PBEsol on HSE06 geometries predicts that a pair made of a F-for-O substitution and an Y-for-Al substitution (F(O)–Y(Al)) in α-Al2O3 (charge 0, spin 1/2, about C1 symmetry, nucleus: Al with 6 O at 1.85 to 1.98 Å, 5.41 Å from the atom with the most spin) (remark: this charge is never the stable one; the isotropic part lacks core polarization) has an a_iso(²⁷Al) of 34.0 MHz and a ²⁷Al anisotropic hyperfine constant b (A∥ = a + 2b) of 1.16 MHz.